Simulation summary

We ran HSE06 on a freestanding sheet of La2GeI2 [R-3m] (1L) and found that its calculated Eg (direct) is 0.806 eV.